compound	space group	system	observed	functional	remark	result
rock-salt TiN	Fm-3m, #225	(001) surface, film thickness 12.6 Å	-	PW91	doubtful: it includes the strain energy of another functional's geometry	surface energy γ 1.1 J m⁻²
2H-WTe2	P63/mmc	sheet, 3 layers	-	rSCAN	-	electron affinity 3.8 eV
GaBi	P4/nmm, #129	(001) surface, film thickness 18.8 Å	-	DFT-PBEsol	-	average distance from each atom to its closest neighbor 2.916 Å; slab thickness between the outermost nuclei 17.59 Å; shortest interatomic contact 2.867 Å
TaMoSe4	P-6m2	As substituting for Se (next to 3 Mo), 1 in 16	-	DFT-PBE	doubtful: it includes the strain energy of another functional's geometry	substitution energy E_sub 1.5 eV
HfTaZr₂Nb₄W₄	Pmm2, #25	-	-	LAK	-	computed energy gap 0.0 eV
LaCo2Ge2	I4/mmm	-	-	DFT-PBE	-	DOS within ~0.4 eV of E_F 0.864 states/eV per atom
FeNiTlS₂	I-4m2, #119	(100) surface, film thickness 5.5 Å	-	DFT-PBEsol	not the ground state	work function Φ 4.4 eV
BaFe₂PbO₆	P4/mmm, #123	-	-	DFT-PBEsol	-	unit cell dimension a 3.880 Å; c 7.728 Å
In₂GaAs₃	P3m1, #156	(11-20) surface, film thickness 8.4 Å	-	DFT (LDA)	-	computed energy gap 0.8 eV
1T-HfSe₂	P-3m1, #164	nanosheet, 4 layers thick	-	r²SCAN+rVV10	-	electron affinity 5.0 eV
HfZrCrN3	P3m1	Mo substituting for Cr, 1 in 6	-	r²SCAN+rVV10	-	DOS within ~0.4 eV of E_F 0.276 states/eV per atom; spin polarisation near the Fermi level 3.24 %; net spin magnetic moment per cell 0.783 μ_B; maximum atom-resolved spin moment 2.248 μ_B
YSc₃B₈	P6/mmm, #191	-	-	vdW-DF-C09	doubtful: it includes the strain energy of another functional's geometry	mixing enthalpy with respect to P6/mmm ScB₂ and P6/mmm YB₂ 24.30 meV per atom
Co	Fd-3m	(001) surface, 7.6 Å film	-	DFT-PBE	-	average distance from each atom to its closest neighbor 2.342 Å; slab thickness between the outermost nuclei 6.466 Å; shortest interatomic contact 2.183 Å
In	P6₃/mmc, #194	(0001) surface, film thickness 19.4 Å	In (I4/mmm): mean surface energy = 0.63 J/m² (generally measured just below the melting point)	revPBE	doubtful: it includes the strain energy of another functional's geometry	surface energy γ 0.3 J m⁻²
BeHgZn2Se2Te2	Pmm2	-	-	DFT-HSE06	-	computed energy gap 1.2 eV
ordered Mg₀.₇₅Zn₀.₂₅SiO₃	C2, #5	-	-	DFT-PBE	doubtful: it includes the strain energy of another functional's geometry	mixing enthalpy with respect to C2/c MgSiO₃ and C2/c ZnSiO₃ 4.219 meV per atom